According to r2SCAN+U, CrAlHgF5 in C2/c has a mean atomic volume of 17.0 Å3/atom. According to r2SCAN meta-GGA, USi2B2 in P4/mmm has a max. atomic moment of 1.31 μ_B, a magnetization of 0.00 T, a magnitude of the spin polarization at the Fermi level of 0.0 % and a ferromagnetic stabilization energy relative to the lowest competing magnetic order of -21 meV per magnetic atom. At the derived from G0W0 from HSE06 level, CsKH2 in P3m1 (start: HSE06) shows a one-shot GW bandgap correction ΔEg on top of HSE06 of 1.81 eV. At the GGA-PBE level, LiFePt2 in P4/mmm shows a mass per unit volume of 13.74 g cm⁻³, an energy relative to competing phases of 18 meV atom⁻¹, a cohesive energy (E_coh) of 4.80 eV atom⁻¹ and an electronic density of states at the Fermi level N(EF) of 0.39 per eV per atom. At the r2SCAN+rVV10 level, Ni2Cu3S12 in P2/m (remark: the magnetic order is undecided) shows a max. atomic moment of 1.11 μ_B, a magnetization of 0.10 T, a magnitude of the spin polarization at the Fermi level of 27 % and a ferromagnetic stabilization energy relative to the lowest competing magnetic order of 3 meV per magnetic atom. At the derived from the RPA on formation and cohesion (on PBEsol's orbitals) level, Ni2YSi in Pnma shows a negative of the RPA specific enthalpy of formation of 1.131 kJ/g. According to GGA-PBE, DyTl in P4/mmm (remark: 4f moments left out) has a magnetic moment per atom of 0.00 μB per atom. At the r2SCAN+rVV10 level, Cs3SbS4 in Pnma shows a mass per unit volume of 3.77 g cm⁻³, an energy relative to competing phases of -70 meV atom⁻¹ and a cohesive energy (E_coh) of 3.31 eV atom⁻¹. At the r2SCAN meta-GGA level, SnAuLa in P-62m (without spin polarization) shows a bulk modulus of 67 GPa. According to r2SCAN+D4, CSCl6 in P-1 has an E_form of -0.22 eV atom⁻¹. At the r2SCAN meta-GGA level, WMnK2O6 in Fm-3m shows an E_form of -2.17 eV atom⁻¹. According to r2SCAN+rVV10, HfLa3Sb5 in P-31m has a magnetic moment per atom of 0.00 μB per atom. According to r2SCAN meta-GGA, VLiTe2 in P-3m1 has a max. atomic moment of 2.23 μ_B, a magnetization of 0.25 T, a magnitude of the spin polarization at the Fermi level of 90 % and a ferromagnetic stabilization energy relative to the lowest competing magnetic order of 22 meV per magnetic atom. At the r2SCAN meta-GGA level, InCdYCa in F-43m shows a mean atomic volume of 26.9 Å3/atom. At the r2SCAN+U level, TcVCa2O6 in P21/c shows an E_form of -2.73 eV atom⁻¹. According to r2SCAN+U, FeGa2O7P in Cm has a magnetic moment per atom of 0.00 μB per atom. According to GGA-PBE, NiCrF6 in R-3 has a mass per unit volume of 3.82 g cm⁻³, an energy relative to competing phases of -37 meV atom⁻¹, a cohesive energy (E_coh) of 4.17 eV atom⁻¹ and an electronic density of states at the Fermi level N(EF) of 0.43 per eV per atom. At the r2SCAN meta-GGA level, ThBaO3 in R3c shows an E_form of -3.63 eV atom⁻¹. According to HSE06 hybrid DFT, VCs3Se4 in Pnma has a computed lowest direct bandgap of 2.40 eV. At the GGA-PBE level, Rb2Mn3Te4 in Ibam shows an E_form of -0.56 eV atom⁻¹. According to r2SCAN meta-GGA, Tm4SiC2 in Cmcm (remark: 4f moments left out) has a max. atomic moment of 0.05 μ_B, a magnetization of 0.04 T and a magnitude of the spin polarization at the Fermi level of 68 %. At the r2SCAN+rVV10 level, Ba3P14 in Pm shows a mass per unit volume of 3.11 g cm⁻³, an energy relative to competing phases of 85 meV atom⁻¹ and a cohesive energy (E_coh) of 3.85 eV atom⁻¹. According to r2SCAN meta-GGA, Mo13Ba4O14N7 in P4/mmm has a max. atomic moment of 0.94 μ_B, a magnetization of 0.01 T and a magnitude of the spin polarization at the Fermi level of 1 %. At the HSE06+D3 level, 1T-Gd2CBr2 shows a max. atomic moment of 6.96 μ_B, a magnetization of 1.39 T and a ferromagnetic stabilization energy relative to the lowest competing magnetic order of 0.0 meV per magnetic atom.